clean TiN(100), MoF6 adsorbed on a full inhibitor layer of ethanol (bound by EtOH → C2H5O* + ½ H2; 6.7 per nm²), slab cell with a surface area of 1.78 nm² by rev-vdW-DF2//r2SCAN+rVV10 (remark: not checked against measurements; it binds more strongly between the inhibitors; its electronic state is in doubt; the adsorbed precursor is ionized, so this holds only at about one per cell) → molecular adsorption energy (negative if bound) -1.27 eV
rhodium deposition on Rh(111) via successive Rh(EtCp)(chd) and H2O thermal ALD half-cycles, doses: 10 Pa for 2 s then 100 Pa for 10 s, with 5 s purges, chd: 1,3-cyclohexadiene by a mean-field microkinetic model on RPBE//rev-vdW-DF2 (worse than guessing on published processes) (remark: this model missed its lab check; the model has no sink for the precursor's carbon, so any that stays limits growth; no growth of Rh; that may be false, as this functional puts deposition too far uphill) → net Rh growth per cycle (100 °C) 0.00 atoms/nm², net Rh growth per cycle (200 °C) 0.00 atoms/nm², net Rh growth per cycle (300 °C) 0.00 atoms/nm², net Rh growth per cycle (400 °C) 0.00 atoms/nm²
beta-gallium oxide, gallium–oxygen divacancy, charge state -1, at the Ga site (4 O neighbors at 1.84–1.87 Å), the Ga site (4 O at 1.84–1.87 Å), the O site (3 Ga at 1.84–1.94 Å) and the Ga site (4 O at 1.84–1.87 Å) by DFT (r2SCAN) (remark: such values missed their lab check) → initial-state O 1s binding-energy shift from the perfect crystal (one atom 3.9 Å from the defect's centre, the lower in value of 2 sorts there) -0.95 eV, initial-state O 1s binding-energy shift from the perfect crystal (one atom 3.9 Å from the defect's centre, the higher in value of 2 sorts there) -0.84 eV, initial-state O 1s binding-energy shift from the perfect crystal (one atom 5.6 Å from the defect's centre) -1.72 eV, initial-state O 1s binding-energy shift from the perfect crystal (one atom 6.5 Å from the defect's centre) 0.49 eV
tetragonal germanium dioxide, ruthenium atom occupying a germanium lattice site, lowest formation energy configuration for each q by hybrid DFT (HSE06) (remark: the supercell may bias an open shell's anisotropy; not checked against measurements) → change in formation energy at a hydrostatic volume change of -1.5% (charge +1, Fermi level at the valence band top) 99 meV, change in formation energy at a hydrostatic volume change of +1.5% (charge +1, Fermi level at the valence band top) -95 meV, change in formation energy at -2% biaxial strain in the (001) plane (charge +1, Fermi level at the valence band top) 135 meV, change in formation energy at +2% biaxial strain in the (001) plane (charge +1, Fermi level at the valence band top) -126 meV, change in formation energy at -1% strain under uniaxial stress along [100] (charge +1, Fermi level at the valence band top) 10 meV, change in formation energy at +1% strain under uniaxial stress along [100] (charge +1, Fermi level at the valence band top) -26 meV
symmetric [1-210] tilt GB on the (10-14) plane in hcp Zr by RPBE (remark: the same calculation in r2SCAN missed its lab check; may depend on the cell's size; the boundary is a wide layer) → grain boundary energy 0.622 J/m²
hydroxylated monoclinic HfO2 (-111) facet with 2.3 terminal OH and 2.3 μ-OH groups per nm², surface Hf atom (bonded to 6 O, and to S of the adsorbate; 1.8 Å below the adsorbate-free surface's top heavy atom) beside intact adsorbed MeSH, surface coverage 0.76 nm⁻² by HSE06 ΔSCF on r2SCAN+rVV10 geometries (remark: its lab check passed, but had no case like this; its calibration, in a metal, may not carry over; less sure for a transition metal in a compound) → core-level Hf 4f7/2 binding energy (from the vacuum level of the adsorbate-free surface, calibrated to one measured line) 21.43 eV
amorphous TiO2 with 4.1 OH per nm², carrying the product of O-H* + MoF6 → O-MoF5* + HF (with that O pulled off the surface in the product's settled form), H2 adsorbed, 1.46 nm² cell by optB88-vdW//r2SCAN+rVV10 (remark: not checked against measurements; one patch of a glass that a learned potential made; the precursor's own reaction is doubtful; the reference surface relaxed to a lower form) → molecular adsorption energy (negative if bound) -0.03 eV
the gas-phase dissociative electron attachment e⁻ + BBr3(py) → BBr2(py)⁻ + Br, py: pyridine by PBE0-D3(BJ)//ωB97X-D3(BJ) (remark: not checked against measurements) → thermochemical threshold energy at 0 K 2.01 eV
clean Cu(111) single-crystal surface, ordered monolayer of the phosphonic acid C6H7O3P (R-PO(OH)2 → RPO3* + H2, R = phenyl), 5.21 molecules/nm², 2 per cell by rev-vdW-DF2 (remark: includes a rearrangement of the surface; without spin, though the layer may be magnetic) → mean number of bonds to the surface 5 per molecule, mean bond length from the molecule's O to the surface's Cu 2.02 Å
4H-SiC (P63mc), Fe on Si's site, in its lowest form at each charge by DD-r2SCAN (remark: not checked against measurements) → lowest principal value of the elastic dipole (positive if it expands the crystal) (charge -1, Fermi level at the valence band top) 5.7 eV, middle principal value of the elastic dipole (positive if it expands the crystal) (charge -1, Fermi level at the valence band top) 5.7 eV, highest principal value of the elastic dipole (positive if it expands the crystal) (charge -1, Fermi level at the valence band top) 9.7 eV
tungsten trioxide (#14), yttrium atom occupying a tungsten lattice site, atoms exchanged with reservoirs of the pure elements by r2SCAN with HSE06 band edges (remark: not checked against measurements) → formation energy with Fermi level in mid gap 2.13 eV, most stable charge with Fermi level in mid gap -3 e
Pd5As (#12), r2SCAN-optimized geometry with lattice parameters a < b < c by HSE06 + Boltzmann transport with a constant relaxation time (remark: the same calculation in r2SCAN missed its lab check on Hall coefficients for a constant mean free path) → ordinary weak-field Hall coefficient at 295 K (negative if electron-like) (averaged over directions) -1.05 ×10⁻¹⁰ m³/C